Simulation summary

orthorhombic Hf0.5Zr0.5O2(100) slab supported on non-crystalline Al2O3, O atom (bonded to 3 Al at 1.76 to 1.88 Å; 4.9 Å into the amorphous Al2O3 from the interface) in a stack | HSE06 (remark: one small model of the interface; the alloy is an ordered stand-in) | oxygen partial atomic charge (IAO scheme, ground state) -0.90 e